Calculated properties

With rev-vdW-DF2, we obtain for an ordered monolayer of the sulfonic acid C18H38O3S (R-SO3H → RSO3* + H*, R = octadecyl, H* on a surface anion) on uncoated wurtzite-phase ZnO (101̄0) (2.39 molecules per nm², 2 per cell) a number of gauche dihedrals in the tail chains of 0 per cell, a mean count of surface attachment bonds of 2 per molecule and an average O–Zn bond length (molecule–surface) of 2.01 Å.
With rev-vdW-DF2, we obtain for an ordered monolayer of the phosphonic acid C4H11O3P (R-PO(OH)2 → RPO3* + H2, R = butyl) on bare Pt(111) (4.28 molecules per nm², 2 per cell) a number of gauche dihedrals in the tail chains of 0 per cell, a mean count of surface attachment bonds of 3 per molecule and an average O–Pt bond length (molecule–surface) of 2.07 Å.